Simulation summary

transition-state theory on HSE06-D3(BJ)//r²SCAN+rVV10 run on methylated a-SiO2 (SiOCH model) with 2.8 Si-CH3 and 1.4 OH per nm², reaction Ru(PhEt)(Et-chd) → Ru(PhEt)* + Et-chd (Ru(PhEt)(Et-chd) = (1-ethyl-1,4-cyclohexadiene)(ethylbenzene)ruthenium) at a full inhibitor layer of butylphosphonic acid (bound by BuPO3H2 + OH* → PC4H10O3* + H2O; 0.7 per nm²), 1.45 nm² cell, gas at 10 Pa (remark: not checked against measurements; no saddle was found; one patch of a glass that a learned potential made; the products lie above the transition state; the slab may have a lower form; with estimated vibrations) finished: common logarithm of the net per-site reaction rate in s⁻¹ at 150 °C, competition from other reactions ignored = -37.3, common logarithm of the net per-site reaction rate in s⁻¹ at 250 °C, competition from other reactions ignored = -30.1, common logarithm of the net per-site reaction rate in s⁻¹ at 350 °C, competition from other reactions ignored = -25.3
transition-state theory on r²SCAN+rVV10 run on amorphous Si3N4 with 4.3 NH2 and 4.3 NH per nm², reaction N-H* + Ru(PhEt)(Et-chd) → N-Ru(Et-chd)(PhEt·H)* (Ru(PhEt)(Et-chd) = (1-ethyl-1,4-cyclohexadiene)(ethylbenzene)ruthenium) at a full inhibitor layer of acetic acid (bound by AcOH + NH2* → C2H3O2* + NH3; 4.3 per nm²), 1.16 nm² cell, gas at 10 Pa (remark: not checked against measurements; crowded by its periodic images; its edge-sharing tetrahedra may be unusually reactive; one patch of a glass that a learned potential made; the product can fall back, so it assumes a further step that takes 1 s; the slab has a lower form; with estimated vibrations) finished: common logarithm of the net per-site reaction rate in s⁻¹ at 150 °C, competition from other reactions ignored = -38.0, common logarithm of the net per-site reaction rate in s⁻¹ at 250 °C, competition from other reactions ignored = -33.7, common logarithm of the net per-site reaction rate in s⁻¹ at 350 °C, competition from other reactions ignored = -30.8
transition-state theory on r²SCAN+rVV10 run on (110)-oriented W with a (2×1) superstructure of O in threefold hollows (one O per two surface W atoms), reaction HfCp(NMe2)3 → Hf(C5H5)(NMe2)2* + NMe2* (HfCp(NMe2)3 = (cyclopentadienyl)tris(dimethylamido)hafnium), 1.13 nm² cell, gas at 10 Pa (remark: this method missed its lab check on sticking probabilities; crowded by its periodic images; no saddle was found; the product can fall back, so it assumes a further step that takes 1 s) finished: common logarithm of the net per-site reaction rate in s⁻¹ at 150 °C, competition from other reactions ignored = 4.1, common logarithm of the net per-site reaction rate in s⁻¹ at 250 °C, competition from other reactions ignored = 2.6, common logarithm of the net per-site reaction rate in s⁻¹ at 350 °C, competition from other reactions ignored = -1.0, common logarithm of the net per-site reaction rate in s⁻¹ at 450 °C, competition from other reactions ignored = -3.7
transition-state theory on r²SCAN+rVV10 run on bare Ru(0001) surface, reaction HfCp(NMe2)3 → Hf(C5H5)(NMe2)2* + NMe2* (HfCp(NMe2)3 = (cyclopentadienyl)tris(dimethylamido)hafnium) at a full inhibitor layer of acetic acid (bound by AcOH → C2H3O2* + ½ H2; 7.6 per nm²), less one molecule per cell,, 1.57 nm² cell, gas at 10 Pa (remark: not checked against measurements; from a constrained structure, not a true saddle; the final products' energy is unknown; with estimated vibrations) finished: common logarithm of the net per-site reaction rate in s⁻¹ at 150 °C, competition from other reactions ignored = -51.3, common logarithm of the net per-site reaction rate in s⁻¹ at 250 °C, competition from other reactions ignored = -42.9, common logarithm of the net per-site reaction rate in s⁻¹ at 350 °C, competition from other reactions ignored = -37.1
transition-state theory on rev-vdW-DF2//r²SCAN+rVV10 run on amorphous HfO2 surface with an OH density of 6.7 nm⁻², reaction O-H* + Hf(MeCp)2Me2 → O-Hf(MeCp)Me2* + MeCpH (Hf(MeCp)2Me2 = dimethylbis(methylcyclopentadienyl)hafnium) at a full inhibitor layer of bis(dimethylamino)dimethylsilane (bound by SiMe2(NMe2)2 + H* → SiC4H12N* + C2H7N; 1.7 per nm²), 1.19 nm² cell, gas at 10 Pa (remark: not checked against measurements; a higher saddle may lie on the way; a surface atom is drawn up, over an unknown barrier; an unconfirmed saddle; crowded by its periodic images; one patch of a glass that a learned potential made; with estimated vibrations) finished: common logarithm of the net per-site reaction rate in s⁻¹ at 150 °C, competition from other reactions ignored = -34.3, common logarithm of the net per-site reaction rate in s⁻¹ at 250 °C, competition from other reactions ignored = -28.2, common logarithm of the net per-site reaction rate in s⁻¹ at 350 °C, competition from other reactions ignored = -24.1
transition-state theory on rev-vdW-DF2//r²SCAN+rVV10 run on amorphous Al2O3 surface with an OH density of 7.2 nm⁻², reaction O-H* + Ru(EtCp)2 → O-Ru(EtCp)* + EtCpH (Ru(EtCp)2 = bis(ethylcyclopentadienyl)ruthenium) at a full inhibitor layer of butylphosphonic acid (bound by BuPO3H2 + OH* → PC4H10O3* + H2O; 5.4 per nm²), less one molecule per cell,, 1.11 nm² cell, gas at 10 Pa (remark: not checked against measurements; a structure isn't fully relaxed; from a constrained structure, not a true saddle; one patch of a glass that a learned potential made; the final products' energy is unknown; the reference layer relaxed to a lower form; the slab has a lower form; with estimated vibrations) finished: common logarithm of the net per-site reaction rate in s⁻¹ at 150 °C, competition from other reactions ignored = -72.5, common logarithm of the net per-site reaction rate in s⁻¹ at 250 °C, competition from other reactions ignored = -59.1, common logarithm of the net per-site reaction rate in s⁻¹ at 350 °C, competition from other reactions ignored = -50.0
transition-state theory on optB88-vdW//r²SCAN+rVV10 run on bare Cu(111) surface, reaction CoCp2 → C10H9Co* + H* (by C-H scission; CoCp2 = bis(cyclopentadienyl)cobalt) at a full inhibitor layer of acetylacetone (enol) (bound by Hacac → C5H7O2* + ½ H2; 2.7 per nm²), less one molecule per cell,, 1.48 nm² cell, gas at 10 Pa (remark: not checked against measurements; assumes that the H is carried off; the inhibitors move aside, over an unknown barrier; with estimated vibrations) finished: common logarithm of the net per-site reaction rate in s⁻¹ at 150 °C, competition from other reactions ignored = -2.8, common logarithm of the net per-site reaction rate in s⁻¹ at 250 °C, competition from other reactions ignored = -1.5, common logarithm of the net per-site reaction rate in s⁻¹ at 350 °C, competition from other reactions ignored = -1.4
transition-state theory on rev-vdW-DF2//r²SCAN+rVV10 run on bare Mo(110) surface, reaction Mo(PhEt)2 → C16H19Mo* + H* (by C-H scission; Mo(PhEt)2 = bis(ethylbenzene)molybdenum) at a full inhibitor layer of butanal (bound by butanal → C4H7O* + ½ H2; 5.9 per nm²), less one molecule per cell,, 1.54 nm² cell, gas at 10 Pa (remark: not checked against measurements; assumes that the H is carried off; with estimated vibrations) finished: common logarithm of the net per-site reaction rate in s⁻¹ at 150 °C, competition from other reactions ignored = -16.3, common logarithm of the net per-site reaction rate in s⁻¹ at 250 °C, competition from other reactions ignored = -13.6, common logarithm of the net per-site reaction rate in s⁻¹ at 350 °C, competition from other reactions ignored = -11.8